| crystal | space group | system | method | remark | N 1s initial-state CLS (binding-energy scale, perfect-crystal reference) of one atom at a distance of 1.6 Å from the defect centre [eV] | N 1s initial-state CLS (binding-energy scale, perfect-crystal reference) of one atom at a distance of 1.8 Å from the defect centre [eV] | initial-state N 1s core-level binding-energy shift relative to the perfect crystal, averaged over 2 atoms 2.7 Å from the defect center [eV] | initial-state N 1s core-level binding-energy shift relative to the perfect crystal, averaged over 2 atoms 3.0 Å from the defect center [eV] | N 1s initial-state CLS (binding-energy scale, perfect-crystal reference) of one atom at a distance of 3.4 Å from the defect centre [eV] | N 1s initial-state CLS (binding-energy scale, perfect-crystal reference) of one atom at a distance of 4.2 Å from the defect centre [eV] |
|---|---|---|---|---|---|---|---|---|---|---|
| wurtzite AlN | P63mc | Hf on Al's site next to a vacancy of Al, charge -2 | r2SCAN | such values missed their lab check | -1.81 | -1.36 | -0.77 | -2.56 | -0.69 | -0.93 |